{"compound": "CoMo₂NiSi₂", "space_group": "R3̄m", "system": "-1% (0001) biaxial strain", "method": "GGA-PBEsol", "strain normal to the (0001) plane [%]": 1.339}